{"formula": "monoclinic HfO2", "case": "Ti on the Hf site adjacent to Y on the Hf site (Ti_Hf–Y_Hf), charge 0, spin 1/2, about C1 symmetry, nucleus: Ti with 6 O at 1.84 to 2.15 Å, part of the defect, 2.79 Å from the atom with the most spin", "xc": "PBEsol on HSE06 geometries", "remark": "transition-metal guests' couplings missed their lab check; a lower, rearranged state exists", "isotropic part of the ⁴⁷Ti hyperfine tensor [MHz]": 0.80, "axial component of the ⁴⁷Ti hyperfine tensor, (A∥ − a_iso)/2 [MHz]": 0.02}
{"formula": "additional beryllium atom in the amorphous Zr41Si11N48 matrix", "case": "relaxed from the largest voids, mean over sites", "xc": "RPBE on r2SCAN geometries", "remark": "not checked against measurements; a learned potential made the glass; the glass settled further at some sites", "solution energy referenced to bulk Be [eV]": -0.15}
{"formula": "the gas-phase dissociation TeH(hmds)⁻ → TeH + hmds⁻", "case": "hmds: bis(trimethylsilyl)amido", "xc": "ωB97M-V//ωB97X-D3(BJ)", "remark": "not checked against measurements", "ΔE_diss(0 K) [eV]": 0.66}
{"formula": "ligand-exchange intermediate for Rh(C2H5)2Cl(g) + Zn(C2H5)2(g) → Rh(C2H5)3(g) + Zn(C2H5)Cl(g)", "case": "singlet, with both the old and the new bonds, off the path", "xc": "ωB97X-D3(BJ)", "Mayer bond order of the additional Rh–H bond between the two reactants": 0.14, "net Hirshfeld charge on the first reactant moiety [e]": 0.01}
{"formula": "a-In-Zn-O (cation ratio In:Zn = 1:1)", "case": "In atom (bonded to 6 O; 3.89 Å from the defect) at an O vacancy with one H 2.0 Å away (charge -1; as H on metal; the missing O was bonded to 1 In and 3 Zn; the metals nearest to the vacant site are In at 1.6 Å, Zn at 1.9 Å, Zn at 2.1 Å, Zn at 2.6 Å and Zn at 3.3 Å)", "xc": "DFT (r2SCAN)", "remark": "such values missed their lab check, which had only other elements; a learned potential made the glass; it may ionize in a larger cell; metals trap two of the electrons, and in HSE06 such forms are almost never as stable as charge +1", "indium-115 quadrupolar coupling C_Q [MHz]": 89, "EFG asymmetry parameter η": 0.84}
{"formula": "normal Si-Si bond with added fluorine near the Si(001)/SiO2 interface in model 2", "case": "1.9 Å into the Si from interface 1", "xc": "HISS", "remark": "one site in one model; the passivant doesn't stay bonded at the defect; the defect moves or rebonds away from this site; its rebonding leaves an atom further out short of a bond; not checked against measurements", "Eb vs. free F atom (EF = EC of Si, positive if bound) [eV]": 3.95}
{"formula": "reaction AlI* → Al* + I* on Al/Cu-terminated η2-CuAl(001) (axes b < c < a)", "xc": "r2SCAN+rVV10//rev-vdW-DF2", "remark": "the same calculation in rev-vdW-DF2 missed its lab check", "barrier height from the adsorbed reactant to the transition state [eV]": 0.25, "transition-state energy referenced to the vapor-phase reactant [eV]": -2.11}
{"formula": "P on Si's site with added H near the interface of pseudomorphic Si0.5Ge0.5 on Si(001)", "case": "3.4 Å into the Si from interface 1", "xc": "DFT (r2SCAN)", "remark": "one site in one model; shallow levels aren't counted; the passivant doesn't stay bonded at the defect; its depth differs with its charge", "sole stable charge state within the Si0.5Ge0.5 band gap [e]": 0.00}